Calculated properties

Calculations on the reaction O-H* + Hf(NMe2)4 → O-Hf(NMe2)3* + HNMe2 (Hf(NMe2)4 = tetrakis(dimethylamido)hafnium) at a full inhibitor layer of pivalic acid (bound by tBuCOOH + OH* → C5H9O2* + H2O; 2.8 per nm²), less one molecule per cell, on amorphous SiO2 with 4.1 OH per nm² (1.45 nm² cell) with rev-vdW-DF2//r²SCAN+rVV10 (remark: not checked against measurements; from a constrained structure, not a true saddle; one patch of a glass that a learned potential made; the slab has a lower form; the true top may be higher) yield a transition-state energy referenced to the reactants at infinite separation of -0.42 eV and a reaction barrier from the adsorbed state of 0.42 eV.